Simulation summary

* SrPbHf2O6 (Pmm2): HSE06 hybrid DFT calculated direct gap E_g,dir 4.620 eV